Calculations on Hf2Nb2Mo2C5 (Cm) (-1.6% biaxial strain in the (001) plane) with r²SCAN yield a lattice constant a of 5.454 Å, a lattice constant b of 9.234 Å, a lattice constant c of 5.576 Å, a density of 9.997 g/cm³, a mean distance to the nearest neighbour of 2.118 Å and a shortest distance from Nb to its first shell of neighbours of 2.096 Å.
With r²SCAN, we obtain for AsNbPTa (Cm) (+2.4% uniaxial deformation along [010]) a lattice constant a of 11.99 Å, a lattice constant b of 3.474 Å, a lattice constant c of 10.06 Å, a density of 9.401 g/cm³, a mean distance to the nearest neighbour of 2.561 Å and a shortest distance from P to its first shell of neighbours of 2.516 Å.
With PBE, we obtain for ordered Sn0.5Ge0.125Si0.375 (Pm) (-3% uniaxial deformation along [010]) a lattice constant a of 7.543 Å, a lattice constant b of 4.160 Å, a lattice constant c of 7.586 Å, a density of 4.689 g/cm³, a mean distance to the nearest neighbour of 2.557 Å and a shortest distance from Si to its first shell of neighbours of 2.440 Å.
With PBE, we obtain for In3Cu5O4 (C2/m) a lattice constant a of 10.59 Å, a lattice constant b of 6.028 Å, a lattice constant c of 7.890 Å, a density of 5.707 g/cm³, a mean distance to the nearest neighbour of 2.011 Å and a β of the conventional cell of 122.9 °.
Calculations on Si5C3Ge2 (I-4m2) with PBEsol yield a lattice constant a of 3.313 Å, a lattice constant c of 25.11 Å, a density of 3.877 g/cm³, a mean distance to the nearest neighbour of 2.014 Å, a shortest distance from Ge to its first shell of neighbours of 2.320 Å and a longest distance from Ge to its first shell of neighbours of 2.323 Å.
Calculations on AgLaO2 (R-3m) (pressurized to 2.5 GPa) with PBEsol yield a lattice constant a of 3.761 Å, a lattice constant c of 18.09 Å, a density of 6.265 g/cm³, a mean distance to the nearest neighbour of 2.101 Å, a shortest distance from O to its first shell of neighbours of 2.002 Å and a longest distance from O to its first shell of neighbours of 2.002 Å.
With r²SCAN, we obtain for HfN3TiZr (C2/m) (+1% (001) biaxial strain) a lattice constant a of 12.12 Å, a lattice constant b of 3.127 Å, a lattice constant c of 7.499 Å, a density of 8.868 g/cm³, a mean distance to the nearest neighbour of 2.191 Å and a shortest distance from Zr to its first shell of neighbours of 2.251 Å.
With PBE, we obtain for InGa4AlSb6 (Cm) a lattice constant a of 14.75 Å, a lattice constant b of 4.447 Å, a lattice constant c of 12.58 Å, a density of 5.122 g/cm³, a mean distance to the nearest neighbour of 2.703 Å and a β of the conventional cell of 115.2 °.
Calculations on Bi4SSeTe4 (C2/m) (pressurized to 4 GPa) with PBE+D3(BJ) yield a lattice constant a of 19.19 Å, a lattice constant b of 4.180 Å, a lattice constant c of 7.237 Å, a density of 8.403 g/cm³, a mean distance to the nearest neighbour of 2.977 Å and a shortest distance from S to its first shell of neighbours of 2.950 Å.
Calculations on As2Ga3Sb (Imm2) (-2% (100) biaxial strain) with PBEsol yield a lattice constant a of 4.185 Å, a lattice constant b of 12.12 Å, a lattice constant c of 5.703 Å, a density of 5.521 g/cm³, a mean distance to the nearest neighbour of 2.461 Å and a shortest distance from Sb to its first shell of neighbours of 2.592 Å.
With PBE+U, we obtain for PbCoBO4 (Pnma) a lattice constant a of 6.961 Å, a lattice constant b of 5.849 Å and a lattice constant c of 7.993 Å.
With rev-vdW-DF2, we obtain for AlBGa2N4 (P3m1) a lattice constant a of 2.960 Å, a lattice constant c of 9.758 Å, a density of 5.232 g/cm³ and a mean distance to the nearest neighbour of 1.780 Å.
With rVV10, we obtain for IrOsS4 (P2/m) (pressurized to 1 GPa) a lattice constant a of 4.970 Å, a lattice constant b of 3.520 Å, a lattice constant c of 6.186 Å, a density of 7.837 g/cm³, a mean distance to the nearest neighbour of 2.396 Å and a shortest distance from Os to its first shell of neighbours of 2.390 Å.
As measured, WO3 (P21/c) has a density of 7.16 g/cm³. Calculations on WO3 (P-421m) with PBE yield a lattice constant a of 7.653 Å, a lattice constant c of 3.920 Å and a density of 6.707 g/cm³.
Calculations on BiInPt6 (P4/mmm) with PBE yield a lattice constant a of 4.103 Å, a lattice constant c of 8.224 Å, a density of 17.92 g/cm³, a mean distance to the nearest neighbour of 2.866 Å, a shortest distance from Bi to its first shell of neighbours of 2.901 Å and a longest distance from Bi to its first shell of neighbours of 2.956 Å.
With PBE, we obtain for a 2D sheet of MoS2Se2W (uniaxial strain of +1.6% parallel to the shortest primitive vector) a lattice constant a of 3.301 Å, a lattice constant b of 5.606 Å, a mean distance to the nearest neighbour of 2.458 Å, a height between the outermost atoms of 3.368 Å, a shortest distance from S to its first shell of neighbours of 2.413 Å and a longest distance from S to its first shell of neighbours of 2.431 Å.